Calculated properties

[DFT (LDA)] Sn [#205]: density of states within about 0.2 eV of the Fermi level = 0.438 states/eV per atom
[MS-B86bl] CaBe2Ge2-type SrPd2Sb2 (100) surface, 9.3 Å slab: density of states within about 0.2 eV of the Fermi level = 0.448 states/eV per atom
[r2SCAN+SOC] C49 HfGe2: density of states within about 0.2 eV of the Fermi level = 0.277 states/eV per atom
[DFT-HSE06] ThCr2Si2-type GdIr2Si2 (100) surface, 4.0 Å slab (remark: not the ground state): density of states within about 0.2 eV of the Fermi level = 0.494 states/eV per atom, spin polarisation near the Fermi level = 27.05 %, largest spin moment on one atom = 7.137 μB